Calculations on SrSn2O3 [Pnma] with r2SCAN+rVV10 yield a bulk elastic modulus of 28 GPa. Calculations on zinc-blende BePo [F-43m] with r2SCAN yield a density of 7.08 g/cc and a decomposition energy (negative if stable) of -109 meV/atom. Experiment gives BePo (F-43m) a density of 7.3 g/cm³ (sphalerite). With r2SCAN, we obtain for NaBa3PdO6 [R-3c] an average volume per atom of 15.9 Å³/atom. With r2SCAN+U+rVV10, we obtain for molybdenum tribromide (MoBr3) [P63/mcm] a net magnetic moment μ of 0.00 Bohr magnetons per atom. Calculations on Gd7Ni2Te2 [Imm2] with r2SCAN yield a phonon mean free path at 50% cumulative lattice thermal conductivity at 300 K (BTE, r2SCAN) of 20.9 nm, a relative weight of four-phonon processes in the scattering of heat-conducting phonons at 300 K (r2SCAN Boltzmann transport) of 4.7 % and a κL(isotopically pure)/κL(natural) − 1 (r2SCAN, 300 K) of 0.96 %. Calculations on BeSnP2 [I-42d] with ensemble Monte Carlo (on r2SCAN's valleys corrected by HSE06) yield a drop in electron drift velocity from its peak to its value at twice the peak field of 9 %, a maximum of the electron velocity–field curve of 1.167 10⁷ cm/s, a field strength at which the electron drift velocity rises to 90% of its maximum of 42 kV/cm, a Monte Carlo electron mobility along the field of 510 cm²/(V s), a mean electron energy ⟨E⟩ (F = 100 kV/cm) of 0.189 eV and an average electron transit velocity for the first 50 nm traveled in a 100 kV/cm field of 1.34 10⁷ cm/s. Calculations on InSbTe3 [R3m] with perturbation theory (r2SCAN) yield an electronic relative permittivity εel provided to AMSET of 23.9. With r2SCAN, we obtain for the (110) surface of InAlN2 [Pmc21] a surface energy of 1.73 J/m2. With optB86b-vdW, we obtain for CaCu2S2 [P-3m1] an average volume per atom of 17.0 Å³/atom. Calculations on K2ZnTe2 [Ibam] with r2SCAN+rVV10 yield an E_f of -1.03 eV atom⁻¹. With r2SCAN+rVV10, we obtain for Sb3OS3 [P63/m] a net magnetic moment μ of 0.00 Bohr magnetons per atom. Calculations on Ba3Si2As4 [C2/c] with an optimally tuned hybrid (PBE-based) yield a tuned SR EXX fraction of 27.7 % and a spread of the Wannier function used for tuning of 3.89 Å². Calculations on MgTeO4 [P21/c] with HSE06 yield a calculated smallest valence-to-conduction band separation at the same k-point of 3.44 eV, a density of 5.38 g/cc and a decomposition energy (negative if stable) of -51 meV/atom. With G₀W₀@r2SCAN (with r2SCAN's spin-orbit coupling added), we obtain for lutetium oxyfluoride (LuOF) [P21/c] a minimum vertical band gap from one-shot GW with spin-orbit coupling of 7.32 eV and a calculated G₀W₀+SOC gap difference Eg(direct) − Eg(fundamental) of 0.07 eV. Calculations on RbCaSb [P4/nmm] with r2SCAN yield an average volume per atom of 41.1 Å³/atom. Calculations on Mn3O4 [I41/amd] with r2SCANh yield a highest magnetic moment on any atom of 4.01 μ_B, a Js of 0.00 T and an energy of the lowest non-ferromagnetic order relative to the ferromagnetic state of -63 meV per magnetic atom. Experiment gives it an ordered moment of 4.34 μB (hausmannite, for Mn, 4.7 K, tetrahedral A site) and a saturation magnetisation of 0.274 T (body-centred tetragonal, 0 K).